Calculated properties

WTiMo2Se7S in P1, close pair
functional: r2SCAN+D3(BJ)
density of states within about 0.4 eV of the Fermi level: 0.327 states/eV per atom
interaction energy of the pair (negative for attraction): 0.028 eV